We ran rVV10 on Sb_Ge in GePdSe4 (P-1, #2) (sublattice concentration 1/6) and found that its density of states within about 0.4 eV of the Fermi level is 0.399 states/eV per atom. We ran DFT-LDA on O_i (q = 0) in B2Co2La (I4/mmm, #139) (25-atom simulation cell) and found that its density of states within about 0.4 eV of the Fermi level is 0.400 states/eV per atom. We ran rVV10 on V_Se (q = 0) in Bi2CaCu2O4Se2 (I4/mmm, #139) (33-atom simulation cell) and found that its density of states within about 0.4 eV of the Fermi level is 0.554 states/eV per atom. When V_Ni (q = 0) (site 1 of 3) in Ni2RhTa (Amm2, #38) (32-atom simulation cell) is calculated with N12, the density of states within about 0.4 eV of the Fermi level is 0.510 states/eV per atom. We ran mTASK on Cu substituting for Ni in RhNiP (P4/nmm) (1 in 8) (remark: doubtful) and found that its density of states within about 0.4 eV of the Fermi level is 0.206 states/eV per atom. We ran r²SCAN on V_O (q = 0) (site 3 of 3) in BiLaO6Ru2 (Imm2, #44) (30-atom simulation cell) and found that its density of states within about 0.4 eV of the Fermi level is 0.332 states/eV per atom, its spin polarisation near the Fermi level is -71.22 %, its net spin moment of the cell is 6 μB and its largest spin moment on one atom is 0.910 μB. When Hf2Nb2CN3 (P4/mmm) is calculated with GGA-PBEsol, the density of states within about 0.4 eV of the Fermi level is 0.401 states/eV per atom. We ran DFT-LDA on A15 AlMo3 (Pm-3n, #223) and found that its density of states within about 0.4 eV of the Fermi level is 0.456 states/eV per atom. We ran v2-sregTM on PuO2 (Fm-3m) (remark: doubtful) and found that its density of states within about 0.4 eV of the Fermi level is 0.795 states/eV per atom and its spin polarisation near the Fermi level is 100 %. We ran r2SCAN+SOC on Si substituting for In in Mg4In3 (P63/m) (16.7% Si) and found that its density of states within about 0.4 eV of the Fermi level is 0.393 states/eV per atom. We ran r²SCAN on V_Mo (q = 0) (next to 12 Al) in Al9CuMo2 (P312, #149) (36-atom simulation cell) and found that its density of states within about 0.4 eV of the Fermi level is 0.438 states/eV per atom. When Ca_Ga in B2 CoGa (Ca doping level: 25%) is calculated with MS1, the density of states within about 0.4 eV of the Fermi level is 0.361 states/eV per atom.